According to r²SCAN, O interstitial near the Si(001) interface with SiO2 (d = 0.4 Å into Si from interface 1, 2-fold Si coordination for q = +2, 2-fold for q = -2) (remark: one site in one model; one charge is only metastable; includes a wider rearrangement of the stack; the defect moves or rebonds away from this site; its depth differs with its charge; the same calculation in HSE06 missed its lab check) has a thermodynamic charge-state transition energy (+2/+1) from the top of the silicon valence band of -0.33 eV, a thermodynamic charge-state transition energy (+2/0) from the top of the silicon valence band of -1.51 eV and a thermodynamic charge-state transition energy (+1/0) from the top of the silicon valence band of -2.70 eV.